Relaxed structures from a DFT study of Re at the Σ3 (112)[1-10] symmetric tilt grain boundary in fcc Cu

They can include metastable forms and reference structures, such as a clean host or a free molecule. Learned potentials proposed many of the starting structures, and made any amorphous part.

A periodic cell (Cu231Re), relaxed in r2SCAN with the first 20 atoms held:
232
Lattice="5.0567 6.1932 0 -5.0567 6.1932 0 0 0 42.5377" pbc="T T T"
Cu 0 0.061 0.922
Cu -1.264 4.151 0.874
Cu 1.264 4.15 0.874
Cu -2.528 6.254 0.922
Cu 0 6.254 0.922
Cu 2.528 6.254 0.922
Cu -1.264 10.344 0.874
Cu 1.264 10.344 0.874
Cu -2.529 3.63 40.982
Cu 0 3.63 40.982
Cu 2.529 3.63 40.982
Cu 0 9.823 40.982
Cu -3.793 5.758 41.424
Cu -1.264 5.758 41.424
Cu 1.264 5.758 41.424
Cu 3.793 5.758 41.424
Cu -1.264 1.926 42.401
Cu 1.264 1.926 42.401
Cu -1.264 8.119 42.401
Cu 1.264 8.119 42.401
Cu 0.002 2.331 2.025
Cu -2.527 8.524 2.024
Cu 0.001 8.524 2.025
Cu 2.53 8.524 2.024
Cu -3.79 6.584 2.961
Cu -1.263 6.584 2.961
Cu 1.266 6.585 2.959
Cu 3.794 6.585 2.959
Cu -2.525 4.499 3.231
Cu 0.003 4.5 3.235
Cu 2.531 4.5 3.232
Cu 0.003 10.693 3.235
Cu -1.262 2.542 4.21
Cu 1.268 2.542 4.21
Cu -1.262 8.735 4.21
Cu 1.267 8.735 4.21
Cu 0.001 0.496 5.032
Cu -2.527 6.69 5.034
Cu 0.002 6.689 5.033
Cu 2.53 6.689 5.032
Cu -1.264 4.625 5.552
Cu 1.265 4.625 5.553
Cu -1.263 10.818 5.553
Cu 1.266 10.818 5.553
Cu 0.001 2.593 6.396
Cu -2.528 8.787 6.399
Cu 0 8.787 6.397
Cu 2.529 8.787 6.398
Cu -3.794 6.717 7.159
Cu -1.264 6.717 7.159
Cu 1.264 6.717 7.16
Cu 3.792 6.717 7.16
Cu -2.53 4.657 7.803
Cu -0.003 4.658 7.799
Cu 2.527 4.657 7.801
Cu -0.001 10.851 7.8
Cu -1.265 2.605 8.583
Cu 1.261 2.606 8.585
Cu -1.266 8.799 8.585
Cu 1.261 8.799 8.583
Cu -0.004 0.54 9.323
Cu -2.532 6.732 9.318
Cu -0.003 6.733 9.323
Cu 2.525 6.733 9.323
Cu -3.798 4.673 10.016
Cu -1.268 4.673 10.015
Cu 1.259 4.674 10.012
Cu 3.789 4.673 10.012
Cu -0.005 2.616 10.774
Cu -2.533 8.807 10.77
Cu -0.004 8.81 10.774
Cu 2.524 8.808 10.768
Cu -3.798 6.747 11.499
Cu -1.27 6.747 11.499
Cu 1.259 6.747 11.503
Cu 3.787 6.746 11.503
Cu -2.535 4.685 12.208
Cu -0.005 4.686 12.213
Cu 2.522 4.684 12.206
Cu -0.009 10.879 12.213
Cu -1.275 2.625 12.963
Cu 1.257 2.626 12.964
Cu -1.271 8.819 12.964
Cu 1.261 8.819 12.964
Cu -0.008 0.566 13.684
Cu -2.536 6.758 13.681
Cu -0.007 6.76 13.684
Cu 2.521 6.754 13.688
Cu -3.8 4.696 14.393
Cu -1.274 4.695 14.394
Cu 1.257 4.694 14.401
Cu 3.783 4.694 14.402
Cu -0.011 2.639 15.168
Cu -2.538 8.827 15.163
Cu -0.007 8.832 15.168
Cu 2.519 8.824 15.168
Cu -3.801 6.773 15.863
Cu -1.276 6.772 15.863
Cu 1.25 6.774 15.869
Cu 3.786 6.775 15.869
Cu -2.539 4.699 16.568
Cu -0.016 4.708 16.573
Cu 2.518 4.714 16.573
Cu -0.004 10.901 16.573
Cu -1.276 2.641 17.395
Cu 1.256 2.65 17.388
Cu -1.278 8.843 17.387
Cu 1.255 8.834 17.395
Cu -0.011 0.596 18.034
Cu -2.539 6.774 18.037
Cu -0.01 6.789 18.033
Cu 2.517 6.788 18.039
Cu -3.797 4.691 18.736
Cu -1.28 4.691 18.736
Cu 1.243 4.714 18.736
Cu 3.793 4.714 18.736
Cu -0.03 2.681 19.712
Re -2.538 8.841 19.711
Cu 0.011 8.875 19.71
Cu 2.519 8.867 19.706
Cu -3.825 6.691 20.168
Cu -1.252 6.693 20.169
Cu 1.256 6.749 20.169
Cu 3.779 6.748 20.169
Cu -1.279 4.378 21.144
Cu 1.241 4.418 21.132
Cu -1.262 10.611 21.132
Cu 1.257 10.57 21.145
Cu -1.283 2.151 22.132
Cu 1.25 2.17 22.079
Cu 1.254 8.343 22.134
Cu -1.277 8.362 22.081
Cu -0.008 0.06 22.232
Cu -2.54 6.251 22.226
Cu -0.015 6.251 22.232
Cu 2.516 6.251 22.223
Cu -2.542 3.964 23.301
Cu -0.017 3.961 23.295
Cu 2.515 3.962 23.287
Cu -0.011 10.155 23.296
Cu -3.806 5.885 24.26
Cu -1.278 5.885 24.26
Cu 1.249 5.885 24.254
Cu 3.78 5.885 24.253
Cu -0.011 1.786 24.474
Cu -2.544 7.973 24.466
Cu -0.019 7.979 24.475
Cu 2.513 7.976 24.496
Cu -1.277 3.725 25.487
Cu 1.253 3.725 25.476
Cu -1.283 9.919 25.476
Cu 1.248 9.918 25.488
Cu -2.542 5.763 26.324
Cu -0.012 5.765 26.323
Cu 2.515 5.773 26.317
Cu -0.015 11.958 26.323
Cu -1.274 1.64 26.818
Cu 1.251 1.64 26.813
Cu -1.278 7.833 26.813
Cu 1.248 7.833 26.818
Cu -2.541 3.667 27.675
Cu -0.01 3.668 27.669
Cu 2.515 3.672 27.668
Cu -0.016 9.861 27.67
Cu -3.804 5.743 28.441
Cu -1.276 5.743 28.441
Cu 1.254 5.742 28.439
Cu 3.779 5.742 28.439
Cu -0.009 1.611 29.072
Cu -2.539 7.807 29.071
Cu -0.01 7.804 29.073
Cu 2.518 7.803 29.073
Cu -1.273 3.666 29.859
Cu 1.254 3.666 29.859
Cu -1.275 9.86 29.859
Cu 1.253 9.859 29.859
Cu -2.537 5.737 30.602
Cu -0.008 5.736 30.599
Cu 2.519 5.735 30.602
Cu -0.01 11.929 30.599
Cu -1.272 1.605 31.289
Cu 1.256 1.605 31.288
Cu -1.272 7.799 31.288
Cu 1.257 7.799 31.289
Cu -2.536 3.667 32.046
Cu -0.007 3.667 32.049
Cu 2.521 3.665 32.048
Cu -0.008 9.861 32.049
Cu -3.8 5.732 32.778
Cu -1.269 5.732 32.778
Cu 1.257 5.732 32.779
Cu 3.786 5.732 32.779
Cu -0.005 1.604 33.486
Cu -2.534 7.796 33.485
Cu -0.005 7.798 33.485
Cu 2.523 7.797 33.486
Cu -1.269 3.666 34.242
Cu 1.259 3.666 34.243
Cu -1.27 9.859 34.243
Cu 1.259 9.86 34.242
Cu -2.532 5.73 34.959
Cu -0.004 5.73 34.962
Cu 2.524 5.73 34.962
Cu -0.004 11.923 34.962
Cu -1.267 1.604 35.674
Cu 1.261 1.604 35.673
Cu -1.268 7.797 35.673
Cu 1.261 7.797 35.674
Cu -2.531 3.666 36.449
Cu -0.003 3.667 36.449
Cu 2.525 3.667 36.45
Cu -0.003 9.86 36.449
Cu -3.794 5.725 37.14
Cu -1.267 5.726 37.14
Cu 1.263 5.726 37.141
Cu 3.79 5.726 37.141
Cu -0.001 1.605 37.849
Cu -2.529 7.798 37.85
Cu -0.001 7.798 37.849
Cu 2.527 7.798 37.85
Cu -1.265 3.666 38.676
Cu 1.263 3.666 38.677
Cu -1.265 9.859 38.677
Cu 1.264 9.859 38.676
Cu -2.529 5.718 39.305
Cu 0 5.718 39.304
Cu 2.528 5.718 39.306
Cu 0 11.911 39.304
Cu -1.263 1.605 40.011
Cu 1.265 1.605 40.011
Cu -1.263 7.798 40.012
Cu 1.265 7.798 40.011

A periodic cell (Cu231Re), relaxed in r2SCAN with the first 20 atoms held:
232
Lattice="5.0567 6.1932 0 -5.0567 6.1932 0 0 0 42.5377" pbc="T T T"
Cu 0 0.061 0.922
Cu -1.264 4.151 0.874
Cu 1.264 4.15 0.874
Cu -2.528 6.254 0.922
Cu 0 6.254 0.922
Cu 2.528 6.254 0.922
Cu -1.264 10.344 0.874
Cu 1.264 10.344 0.874
Cu -2.529 3.63 40.982
Cu 0 3.63 40.982
Cu 2.529 3.63 40.982
Cu 0 9.823 40.982
Cu -3.793 5.758 41.424
Cu -1.264 5.758 41.424
Cu 1.264 5.758 41.424
Cu 3.793 5.758 41.424
Cu -1.264 1.926 42.401
Cu 1.264 1.926 42.401
Cu -1.264 8.119 42.401
Cu 1.264 8.119 42.401
Cu 0.002 2.327 2.026
Cu -2.527 8.521 2.026
Cu 0.001 8.521 2.025
Cu 2.53 8.52 2.025
Cu -3.791 6.575 2.957
Cu -1.262 6.575 2.958
Cu 1.265 6.575 2.957
Cu 3.795 6.575 2.957
Cu -2.525 4.489 3.243
Cu 0.003 4.489 3.243
Cu 2.532 4.49 3.244
Cu 0.003 10.683 3.243
Cu -1.262 2.524 4.212
Cu 1.267 2.524 4.213
Cu -1.261 8.718 4.213
Cu 1.267 8.717 4.212
Cu 0.002 0.471 5.031
Cu -2.527 6.664 5.032
Cu 0.002 6.664 5.032
Cu 2.53 6.664 5.03
Cu -1.263 4.6 5.562
Cu 1.265 4.6 5.563
Cu -1.262 10.793 5.563
Cu 1.265 10.793 5.561
Cu 0.001 2.563 6.4
Cu -2.527 8.756 6.401
Cu 0.001 8.756 6.4
Cu 2.53 8.756 6.4
Cu -3.792 6.684 7.16
Cu -1.265 6.683 7.161
Cu 1.264 6.683 7.16
Cu 3.792 6.684 7.16
Cu -2.53 4.623 7.806
Cu -0.002 4.622 7.808
Cu 2.527 4.622 7.807
Cu -0.001 10.816 7.808
Cu -1.266 2.567 8.587
Cu 1.262 2.567 8.587
Cu -1.265 8.761 8.587
Cu 1.263 8.76 8.587
Cu -0.003 0.499 9.324
Cu -2.531 6.693 9.326
Cu -0.003 6.692 9.324
Cu 2.526 6.692 9.324
Cu -1.269 4.631 10.019
Cu 1.26 4.631 10.018
Cu -1.268 10.824 10.018
Cu 1.261 10.824 10.019
Cu -0.004 2.57 10.776
Cu -2.532 8.765 10.775
Cu -0.004 8.763 10.775
Cu 2.525 8.764 10.776
Cu -3.798 6.7 11.504
Cu -1.268 6.7 11.504
Cu 1.26 6.699 11.504
Cu 3.788 6.699 11.504
Cu -2.534 4.635 12.216
Cu -0.006 4.635 12.211
Cu 2.523 4.636 12.214
Cu -0.006 10.828 12.211
Cu -1.27 2.574 12.971
Cu 1.258 2.574 12.97
Cu -1.27 8.767 12.97
Cu 1.258 8.767 12.971
Cu -0.008 0.511 13.687
Cu -2.535 6.703 13.686
Cu -0.006 6.704 13.688
Cu 2.522 6.705 13.688
Cu -1.271 4.638 14.401
Cu 1.255 4.638 14.399
Cu 3.786 4.639 14.399
Cu 1.255 10.832 14.401
Cu -0.009 2.575 15.175
Cu -2.536 8.769 15.174
Cu -0.007 8.769 15.175
Cu 2.52 8.771 15.179
Cu -3.801 6.711 15.865
Cu -1.274 6.712 15.865
Cu 1.256 6.712 15.868
Cu 3.783 6.713 15.868
Cu -2.538 4.643 16.576
Cu -0.011 4.639 16.577
Cu 2.519 4.64 16.572
Cu -0.009 10.832 16.577
Cu -1.273 2.582 17.408
Cu 1.253 2.582 17.399
Cu -1.273 8.775 17.399
Cu 1.253 8.775 17.408
Cu -0.008 0.526 18.028
Cu -2.539 6.729 18.029
Cu -0.013 6.72 18.028
Cu 2.518 6.723 18.032
Cu -1.278 4.645 18.741
Cu 1.253 4.644 18.732
Cu 3.781 4.644 18.733
Cu 1.256 10.838 18.741
Cu -0.008 2.618 19.711
Cu -2.54 8.824 19.703
Cu -0.015 8.811 19.712
Cu 2.517 8.816 19.711
Cu 1.249 6.689 20.145
Cu 3.786 6.689 20.145
Cu -3.796 6.685 20.152
Cu -1.283 6.686 20.153
Cu -1.275 4.331 21.131
Cu 1.247 4.335 21.118
Cu -1.268 10.527 21.119
Cu 1.254 10.524 21.131
Cu -1.275 2.102 22.116
Cu 1.258 2.099 22.121
Cu -1.282 8.291 22.125
Cu 1.25 8.294 22.116
Cu -2.541 6.186 22.214
Cu -0.006 6.187 22.189
Cu 2.517 6.202 22.177
Cu 5.04 6.187 22.189
Cu -2.54 3.897 23.292
Cu -0.002 3.89 23.288
Cu 2.517 3.946 23.264
Cu -0.022 10.082 23.289
Cu -3.837 5.803 24.217
Cu -1.245 5.804 24.216
Cu 1.262 5.857 24.219
Cu 3.77 5.857 24.219
Cu -0.035 1.74 24.527
Re -2.543 7.926 24.492
Cu 0.008 7.933 24.528
Cu 2.515 7.944 24.512
Cu -1.279 3.712 25.493
Cu 1.244 3.743 25.485
Cu -1.268 9.936 25.486
Cu 1.255 9.905 25.494
Cu -2.541 5.797 26.285
Cu -0.011 5.793 26.304
Cu 2.515 5.797 26.3
Cu -0.015 11.987 26.304
Cu 1.251 1.671 26.837
Cu -1.276 7.864 26.838
Cu -1.283 1.66 26.855
Cu 1.257 7.853 26.854
Cu -2.541 3.707 27.68
Cu -0.015 3.705 27.676
Cu 2.516 3.713 27.678
Cu -0.009 9.899 27.677
Cu -3.802 5.778 28.432
Cu -1.278 5.778 28.432
Cu 1.249 5.776 28.432
Cu 3.785 5.776 28.432
Cu -0.01 1.645 29.086
Cu -2.539 7.836 29.083
Cu -0.01 7.838 29.086
Cu 2.518 7.833 29.094
Cu -1.273 3.699 29.863
Cu 1.256 3.696 29.86
Cu -1.276 9.889 29.86
Cu 1.254 9.893 29.864
Cu -2.537 5.765 30.601
Cu -0.009 5.766 30.6
Cu 2.519 5.762 30.597
Cu -0.009 11.959 30.6
Cu -1.273 1.632 31.299
Cu 1.257 1.632 31.295
Cu -1.273 7.825 31.296
Cu 1.258 7.826 31.299
Cu -0.005 3.692 32.048
Cu -0.009 9.886 32.049
Cu -2.536 3.692 32.05
Cu 2.521 3.692 32.055
Cu -3.798 5.755 32.781
Cu -1.271 5.754 32.781
Cu 1.258 5.755 32.779
Cu 3.785 5.755 32.778
Cu -0.005 1.626 33.488
Cu -2.534 7.817 33.49
Cu -0.006 7.819 33.488
Cu 2.523 7.817 33.492
Cu -1.269 3.685 34.244
Cu 1.258 3.686 34.247
Cu -1.269 9.879 34.247
Cu 1.259 9.878 34.244
Cu -2.532 5.746 34.967
Cu -0.004 5.748 34.962
Cu 2.524 5.747 34.962
Cu -0.004 11.941 34.961
Cu -1.266 1.619 35.676
Cu 1.261 1.619 35.675
Cu -1.267 7.812 35.676
Cu 1.26 7.812 35.676
Cu -2.531 3.679 36.45
Cu -0.004 3.68 36.453
Cu 2.526 3.68 36.451
Cu -0.002 9.874 36.452
Cu -3.796 5.737 37.142
Cu -1.265 5.737 37.142
Cu 1.263 5.737 37.142
Cu 3.79 5.737 37.141
Cu 2.527 7.808 37.85
Cu -0.001 1.614 37.851
Cu -2.529 7.807 37.85
Cu -0.001 7.808 37.851
Cu -1.266 3.672 38.679
Cu 1.263 3.672 38.678
Cu -1.265 9.865 38.678
Cu 1.264 9.866 38.679
Cu -2.528 5.724 39.303
Cu 0.001 5.723 39.305
Cu 2.528 5.724 39.305
Cu -0.001 11.916 39.305
Cu -1.263 1.608 40.012
Cu 1.266 1.608 40.012
Cu -1.263 7.801 40.012
Cu 1.265 7.801 40.012

A periodic cell (Cu231Re), relaxed in r2SCAN with the first 20 atoms held:
232
Lattice="5.0567 6.1932 0 -5.0567 6.1932 0 0 0 42.5377" pbc="T T T"
Cu 0 0.061 0.922
Cu -1.264 4.151 0.874
Cu 1.264 4.15 0.874
Cu -2.528 6.254 0.922
Cu 0 6.254 0.922
Cu 2.528 6.254 0.922
Cu -1.264 10.344 0.874
Cu 1.264 10.344 0.874
Cu -2.529 3.63 40.982
Cu 0 3.63 40.982
Cu 2.529 3.63 40.982
Cu 0 9.823 40.982
Cu -3.793 5.758 41.424
Cu -1.264 5.758 41.424
Cu 1.264 5.758 41.424
Cu 3.793 5.758 41.424
Cu -1.264 1.926 42.401
Cu 1.264 1.926 42.401
Cu -1.264 8.119 42.401
Cu 1.264 8.119 42.401
Cu 0.001 2.321 2.027
Cu -2.527 8.515 2.026
Cu 0.002 8.515 2.026
Cu 2.53 8.515 2.026
Cu -3.791 6.561 2.955
Cu -1.262 6.561 2.955
Cu 1.265 6.561 2.955
Cu 3.794 6.561 2.954
Cu -2.526 4.475 3.252
Cu 0.003 4.475 3.252
Cu 2.531 4.475 3.253
Cu 0.003 10.668 3.253
Cu -1.262 2.5 4.215
Cu 1.267 2.5 4.215
Cu -1.262 8.693 4.215
Cu 1.267 8.693 4.215
Cu 0.001 0.438 5.029
Cu -2.527 6.631 5.03
Cu 0.001 6.631 5.03
Cu 2.53 6.631 5.029
Cu -1.264 4.566 5.569
Cu 1.264 4.566 5.571
Cu -1.264 10.759 5.57
Cu 1.265 10.759 5.571
Cu 0 2.523 6.402
Cu -2.528 8.716 6.403
Cu 0.001 8.716 6.403
Cu 2.529 8.716 6.403
Cu -3.794 6.64 7.159
Cu -1.265 6.642 7.161
Cu 1.264 6.64 7.16
Cu 3.792 6.641 7.16
Cu -2.529 4.577 7.813
Cu -0.004 4.577 7.813
Cu 2.526 4.577 7.812
Cu -0.002 10.771 7.812
Cu -1.266 2.518 8.59
Cu 1.262 2.518 8.589
Cu -1.267 8.713 8.59
Cu 1.262 8.711 8.589
Cu -0.003 0.448 9.326
Cu -2.532 6.641 9.325
Cu -0.003 6.641 9.325
Cu 2.525 6.64 9.326
Cu -1.269 4.576 10.026
Cu 1.259 4.576 10.021
Cu -1.269 10.77 10.023
Cu 1.26 10.769 10.021
Cu -0.004 2.513 10.778
Cu -2.533 8.706 10.778
Cu -0.005 8.706 10.778
Cu 2.523 8.706 10.778
Cu -3.798 6.639 11.505
Cu -1.27 6.638 11.504
Cu 1.259 6.639 11.506
Cu 3.787 6.64 11.505
Cu -2.537 4.572 12.219
Cu -0.005 4.572 12.219
Cu 2.521 4.573 12.215
Cu -0.006 10.766 12.216
Cu -1.271 2.509 12.973
Cu 1.257 2.508 12.973
Cu -1.271 8.7 12.972
Cu 1.257 8.701 12.972
Cu -0.008 0.443 13.688
Cu -2.536 6.635 13.687
Cu -0.008 6.636 13.687
Cu 2.521 6.636 13.688
Cu -1.273 4.569 14.403
Cu 1.257 4.567 14.406
Cu -1.273 10.758 14.401
Cu 1.254 10.76 14.406
Cu -0.009 2.502 15.179
Cu -2.538 8.696 15.177
Cu -0.009 8.695 15.177
Cu 2.519 8.695 15.18
Cu -3.803 6.635 15.865
Cu -1.274 6.638 15.864
Cu 1.254 6.636 15.865
Cu 3.783 6.628 15.866
Cu -2.539 4.561 16.579
Cu -0.011 4.561 16.579
Cu 2.517 4.559 16.584
Cu -0.01 10.752 16.584
Cu -1.276 2.492 17.394
Cu 1.26 2.501 17.413
Cu -1.276 8.695 17.404
Cu 1.245 8.694 17.415
Cu -0.009 0.448 18.027
Cu -2.538 6.634 18.024
Cu -0.014 6.634 18.024
Cu 2.513 6.641 18.027
Cu -1.276 4.545 18.735
Cu -1.276 10.76 18.737
Cu 1.256 4.562 18.753
Cu 1.249 10.756 18.754
Cu -0.007 2.543 19.69
Cu -2.523 8.711 19.739
Cu -0.031 8.71 19.74
Cu 2.509 8.735 19.69
Cu -3.813 6.614 20.141
Cu -1.277 6.563 20.132
Cu 1.26 6.614 20.141
Cu 3.78 6.639 20.135
Cu -1.278 4.18 21.133
Cu 1.262 4.173 21.143
Cu 1.24 10.365 21.144
Cu -1.277 10.457 21.111
Cu -2.567 6.043 22.127
Cu 0.011 6.043 22.127
Cu 2.521 6.097 22.143
Cu -0.021 12.29 22.143
Cu -1.279 2.002 22.241
Re -1.28 8.196 22.193
Cu 1.23 1.988 22.273
Cu 1.269 8.18 22.274
Cu -2.536 3.891 23.329
Cu -0.02 3.891 23.329
Cu 2.505 3.927 23.319
Cu -0.004 10.12 23.32
Cu -3.804 5.922 24.197
Cu -1.279 5.933 24.174
Cu 1.247 5.921 24.197
Cu 3.778 5.92 24.197
Cu -0.022 1.793 24.628
Cu -2.542 8.005 24.587
Cu -0.016 8.004 24.588
Cu 2.52 7.986 24.628
Cu -1.279 3.812 25.513
Cu 1.246 3.806 25.509
Cu -1.278 10.005 25.511
Cu 1.254 10 25.51
Cu -2.539 5.871 26.289
Cu -0.016 5.871 26.29
Cu 2.51 5.869 26.291
Cu -0.009 12.062 26.29
Cu -1.277 1.733 26.896
Cu 1.254 1.737 26.882
Cu -1.277 7.926 26.875
Cu 1.249 7.93 26.882
Cu -2.542 3.778 27.694
Cu -0.011 3.778 27.694
Cu 2.518 3.775 27.689
Cu -0.015 9.968 27.689
Cu -3.804 5.843 28.437
Cu -1.275 5.842 28.438
Cu 1.253 5.844 28.438
Cu 3.781 5.843 28.434
Cu -0.009 1.706 29.113
Cu -2.537 7.9 29.108
Cu -0.011 7.9 29.109
Cu 2.518 7.9 29.113
Cu -1.274 3.759 29.875
Cu 1.257 3.76 29.873
Cu -1.274 9.954 29.878
Cu 1.252 9.954 29.873
Cu -2.537 5.82 30.608
Cu -0.01 5.82 30.608
Cu 2.521 5.821 30.606
Cu -0.01 12.014 30.606
Cu -1.272 1.684 31.312
Cu 1.258 1.686 31.309
Cu -1.272 7.878 31.311
Cu 1.255 7.879 31.31
Cu -2.536 3.741 32.059
Cu -0.007 3.74 32.059
Cu 2.52 3.741 32.063
Cu -0.007 9.935 32.063
Cu -3.799 5.8 32.786
Cu -1.271 5.799 32.791
Cu 1.258 5.801 32.786
Cu 3.786 5.799 32.788
Cu -0.005 1.666 33.499
Cu -2.534 7.86 33.5
Cu -0.005 7.86 33.5
Cu 2.522 7.859 33.5
Cu -1.269 3.723 34.252
Cu 1.258 3.724 34.254
Cu -1.269 9.916 34.254
Cu 1.26 9.918 34.254
Cu -2.534 5.781 34.969
Cu -0.003 5.781 34.97
Cu 2.525 5.781 34.969
Cu -0.004 11.975 34.969
Cu -1.268 1.65 35.681
Cu 1.261 1.65 35.682
Cu -1.267 7.842 35.682
Cu 1.261 7.844 35.682
Cu -2.53 3.706 36.458
Cu -0.003 3.706 36.458
Cu 2.525 3.706 36.457
Cu -0.003 9.899 36.457
Cu -3.795 5.76 37.146
Cu -1.266 5.759 37.144
Cu 1.263 5.76 37.146
Cu 3.791 5.76 37.146
Cu -0.001 1.633 37.854
Cu -2.529 7.826 37.854
Cu -0.001 7.826 37.854
Cu 2.528 7.826 37.854
Cu -1.265 3.686 38.684
Cu 1.263 3.686 38.682
Cu -1.265 9.879 38.683
Cu 1.263 9.879 38.682
Cu -2.528 5.734 39.305
Cu -0.001 5.735 39.305
Cu 2.529 5.735 39.307
Cu 0 11.928 39.307
Cu -1.263 1.614 40.012
Cu 1.265 1.614 40.012
Cu -1.263 7.807 40.013
Cu 1.265 7.807 40.012
